Simulation summary

Sn3ZnSe4 [Amm2], on the lattice of Cd3ZnSe4 by HSE06 → density of states within about 0.2 eV of the Fermi energy 0.149 states/eV per atom
hexagonal Mn2CuAgO4 [P-6m2, No. 187] by PBEsol (remark: not the ground state) → lowest optical-branch frequency at the BZ center (negative for an imaginary mode) 45.86 cm-1
tetragonal Zn3MgBa4Ge4 [I-42m, No. 121] by PBEsol → mean atomic volume 25.9 Å³ per atom
rhombohedral Sc2SiGeSe6 [R3, No. 146], under biaxial strain of -3% in the (0001) plane by HSE06+D3(BJ) → theoretical bandgap 1.51 eV
orthorhombic Pt4MoHf [Pmmm, No. 47] by vdW-DF-cx → density of states within about 0.2 eV of the Fermi energy 0.570 states/eV per atom
triclinic AsPO2F6 [P-1, No. 2] by HSE06+D3(BJ) → mean atomic volume 13.4 Å³ per atom
cubic Au6BSn2 [Fm-3m, No. 225], in the Ni6BSn2 lattice by AM05 (remark: doubtful) → density of states within about 0.2 eV of the Fermi energy 0.322 states/eV per atom
tetragonal Pd2InAu [P4/mmm, No. 123] by PBEsol → orientationally averaged unscreened plasma frequency 6.212 eV, intraband plasma frequency ωp (E ∥ ab) 6.719 eV, intraband plasma energy for polarisation parallel to the c axis 5.047 eV, (ρλ)_avg over directions 11.83 10⁻¹⁶ Ω m², basal-plane ρλ 10.03 10⁻¹⁶ Ω m², ρλ along the c-axis 18.43 10⁻¹⁶ Ω m²